Simulation summary

[hybrid DFT (HSE06)] RbCuAg2Se2 (space group C2/m): calculated smallest direct gap = 2.926 eV, hole mass (harmonic mean over directions) = 0.677 m_e